First-principles data

1. wurtzite AlN with Mg on 16.7% of the cation sites and Si on 16.7% of the cation sites, (0001) film at +2% biaxial strain, one quasi-random Al32Mg8Si8N48 cell, uniform polarization reversal through the layered hexagonal structure: r2SCAN+rVV10 (remark: not checked against measurements) ferroelectric switching barrier 298.9 meV per formula unit, energy of the switched state referenced to the as-built state, dopants staying on the same sites 1.1 meV per formula unit, Ps = ΔP/2 along the c axis 125.1 μC cm⁻²
2. initially bare 4H-SiC(11-20), after adsorbing 0.9 S per nm², removal of one surface atom as Si(g), 1.07 nm² cell: rev-vdW-DF2//r2SCAN+rVV10 (remark: not checked against measurements; an upper bound) E_rem, lowest value among the sites found, any ligands sourced from the surface 7.41 eV
3. initially bare Ge(100), with buckled dimers (p(2×2)), then modified (added F: 3.1 per nm²), recoil ejection of F from the surface, kick along the outward normal to the F atom, which has 1 F-Ge bond to the surface and is outermost, 1.28 nm² cell at 0 K, one trajectory after a recoil of 5.156 eV: r2SCAN molecular dynamics kinetic energy of the fluorine atom's motion normal to the surface at 7.82 fs into the trajectory 3.80 eV, kinetic energy of the fluorine atom's motion normal to the surface at 17.45 fs into the trajectory 2.28 eV, kinetic energy of the fluorine atom's motion normal to the surface at 29.91 fs into the trajectory 1.37 eV, kinetic energy of the fluorine atom's motion normal to the surface at 42.61 fs into the trajectory 0.99 eV, kinetic energy of the fluorine atom's motion normal to the surface at 60.23 fs into the trajectory 0.76 eV
4. the reaction Al(CH3CH(CH2)CH3)2(iPr-amd)* → Al(CH3CH(CH2)CH3)2* + iPr-amd* on Al-terminated NiAl(100), iPr-amd: N,N'-diisopropylacetamidinate: harmonic transition-state theory on rev-vdW-DF2 (remark: this method missed its lab check on barriers) log10(k1/s⁻¹), forward step, T = 200 °C 11.5, log10(k1/s⁻¹), forward step, T = 300 °C 11.9, log10(k1/s⁻¹), forward step, T = 400 °C 12.1, log10 of the site-normalized backward rate constant in s⁻¹ at unit coverages, 300 °C 0.7, common logarithm of the reaction probability per molecule striking the surface from the gas at 300 °C 0.0
5. amorphous InGaZnO_x (In/Ga/Zn molar ratio 2/3/1), O atom (neighbours Ga at 1.83 Å (which has 4 O), Ga at 1.99 Å (5 O), In at 2.18 Å (6 O)), non-defective cell, melt-quench realization 7, spectrum broadened by 1 eV, photon energies calibrated using the experimental ZnO peak: LAK with a full core hole on r2SCAN geometries (remark: not checked against measurements; a learned potential made the glass) O K-edge absorption cross section at the 1st of 4 peaks 0.84 Mb, O K-edge XANES peak height (absolute cross section, 2nd of 4 peaks) 0.82 Mb, oxygen K-edge X-ray absorption cross section at peak 3 of 4 0.85 Mb, O K-edge XAS peak cross-section (peak 4 of 4) 0.38 Mb
6. amorphous Ta2O5 with 4.7 OH per nm², C atom (in C2H5Al; bonded to 3 H and C) of the adsorbed product of the step O-H* + O-AlEt2* → (O)2AlEt* + C2H6 (earlier: AlEt3 monomer binds at O-H and loses Et as C2H6), coverage 0.79 per nm²: HSE06 ΔSCF on r2SCAN+rVV10 geometries (remark: its lab check passed, but had no case like this; one small patch, and a learned potential made the glass; the surface is metastable, as it has a lower form; the product may have lower forms) binding energy Eb of the carbon 1s level with respect to the vacuum level of the surface without adsorbates (calibrated to one measured line) 289.10 eV
7. single Mg adatom on bare CoSi2(111), ending in a Si-Co-Si trilayer: r2SCAN+rVV10 minimum adatom–Si distance in the ground-state adsorption geometry 2.61 Å, adatom z coordinate at its ground-state site, with the clean surface's topmost atom at z = 0 1.25 Å, Bader charge q in the most favorable site 1.54 e, unsigned Hirshfeld spin moment of the adatom in its ground-state adsorption site 0.00 μB
8. TiN(111), with a full layer of NH in the places of the next N, reaction N-H* + TiI4 → N-TiI3* + HI (first ligand exchange), 0.93 nm² cell: rev-vdW-DF2//r2SCAN+rVV10 (remark: r2SCAN+rVV10 missed its lab check on barriers; a higher saddle may lie on the way; crowded by its periodic images; no saddle was found; the path ends above the lowest product, and the step's own rise may be far lower) overall energy barrier including desorption (largest rise from any state to a later one) 1.07 eV